Calculated properties

an O vacancy with added 2 H near the interface of amorphous Al2O3 on amorphous SiO2 (1.7 Å into the amorphous SiO2 from interface 1) was studied in HSE06 (remark: one site in one model; the passivant doesn't stay bonded at the defect; includes a wider rearrangement of the stack; an unsure charge correction; not checked against measurements), where its dissociation energy into 2 separate interstitial H atoms 4.3 Å into amorphous SiO<sub>2</sub> (positive if bound), Fermi level at the valence band maximum of amorphous Al<sub>2</sub>O<sub>3</sub> equals -0.66 eV.